First-principles data

## WTa2N3 in R32
MACE-MPA-0 (machine-learned potential) results
Hill shear modulus: 130.4 GPa
aggregate Young's modulus Y (VRH): 350.2 GPa
highest Γ-point phonon frequency of the simulation cell: 448.4 1/cm
mixing energy relative to WN and TaN in the P-6m2 structure: 17.82 meV atom⁻¹